GGA-PBE gives monoclinic GeSiN₂O (space group #4) (-0.75% (100) biaxial strain) a V/N of 13.0 Å³/atom.